Calculated properties

Within SOGGA, NiGaSe2 (space group Pmm2) (remark: doubtful: it includes the strain energy of another functional's geometry) is found to have a configurational energy (I-42d ordering taken as zero) of -5.286 meV atom⁻¹.

Within BEEF-vdW, AgZnTe2 (silver zinc telluride) (space group No. 38) (remark: doubtful: it includes the strain energy of another functional's geometry) is found to have a configurational energy (I-42d ordering taken as zero) of -4.499 meV atom⁻¹.

Within hybrid DFT (HSE06), GaAlBi2 (space group Aem2) (remark: doubtful: it includes the strain energy of another functional's geometry) is found to have a configurational energy (I-42d ordering taken as zero) of -0.543 meV atom⁻¹.

Within SevenNet-0 (machine-learned potential), Al2PSb (space group Ama2) is found to have a configurational energy (I-42d ordering taken as zero) of 16.34 meV atom⁻¹.

Within DFT (r2SCAN), Ti2Pd2GaSb (space group Pmm2) is found to have a configurational energy (I-42d ordering taken as zero) of 16.23 meV atom⁻¹.

In2SnSe (space group Pmn21) was studied in BEEF-vdW (remark: doubtful: it includes the strain energy of another functional's geometry), where its configurational energy (I-42d ordering taken as zero) equals 16.40 meV atom⁻¹.

Within DFT (r2SCAN), magnesium germanium phosphide (space group No. 8) is found to have a configurational energy (I-42d ordering taken as zero) of 153.9 meV atom⁻¹.